Calculated properties

r²SCAN predicts that the Ga-P pair (Ga_Si–P_C) in 4H-carborundum (4H polytype, 0 charge state, at the C site with 4 Si neighbors at 1.89 Å and the Si site with 4 C neighbors at 1.89–1.90 Å) (remark: such values missed their lab check) has an initial-state Si 2p binding-energy shift from the perfect crystal (mean over 2 atoms 3.8 Å from the defect's centre) of -0.21 eV, an initial-state C 1s binding-energy shift from the perfect crystal (mean over 2 atoms 4.1 Å from the defect's centre) of 0.09 eV and an initial-state C 1s binding-energy shift from the perfect crystal (one atom 5.3 Å from the defect's centre) of -0.18 eV.
r²SCAN predicts that the P-vacancy pair (P_Si–Va_Si) in hafnon (hafnium orthosilicate) (q = -3) (remark: such values missed their lab check; the frozen core may make Si's shifts 10 to 20% too large) has an initial-state Si 2p binding-energy shift from the perfect crystal (one atom 1.1 Å from the defect's centre) of -0.49 eV.
r²SCAN gives S on Si's site next to interstitial Ni in diamond cubic Si (Fd-3m) (charge +2) (remark: such values missed their lab check; one k-point can split like atoms by about 0.3 eV; the frozen core may make Si's shifts 10 to 20% too large) an initial-state Si 2p binding-energy shift from the perfect crystal (one atom 2.2 Å from the defect's centre) of 1.37 eV, an initial-state Si 2p binding-energy shift from the perfect crystal (one atom 2.3 Å from the defect's centre) of 1.15 eV, an initial-state Si 2p binding-energy shift from the perfect crystal (one atom 2.8 Å from the defect's centre) of 1.41 eV, an initial-state Si 2p binding-energy shift from the perfect crystal (one atom 3.1 Å from the defect's centre) of 0.77 eV, an initial-state Si 2p binding-energy shift from the perfect crystal (one atom 3.2 Å from the defect's centre) of 0.75 eV and an initial-state Si 2p binding-energy shift from the perfect crystal (one atom 3.3 Å from the defect's centre) of 1.50 eV.